Simulation summary

formula	space group	theory	result
Ba3Ir3In	Cmcm	r²SCAN	resistivity–mean free path product along the worst axis 60.3 ×10⁻¹⁶ Ω m²
MnRuRhAl	F-43m	r²SCAN	CIELAB lightness L* 78; color coordinate a* 1; b* (CIELAB color) 3; CIE 1976 a,b chroma 4
BaCrSbO6	P312	r²SCAN+U	C11 217 GPa; C12 116 GPa; C13 48.3 GPa; C33 102 GPa; C44 30.7 GPa; C15 18.6 GPa
(NH4)2Ni(SO4)2·6H2O	P21/c	HSE	largest sphere-integrated Ni moment magnitude 1.74 μB
La3GaGe	Pmmn	r²SCAN	E_f -0.67 eV atom⁻¹
LiTlTcCl6	P-31c	r²SCAN+rVV10	mean atomic volume 26.7 Å3/atom
high-pressure orthorhombic FeP4	-	r²SCAN	electric field gradient V_zz at Fe -3.26 ×10²¹ V/m²; η of the EFG at Fe 0.93
Y2Pd2Pt4B	I4/mmm	r²SCAN	R at λ = 450 nm 58 %; R at λ = 550 nm 53 %; R at λ = 633 nm 52 %; R at λ = 650 nm 51 %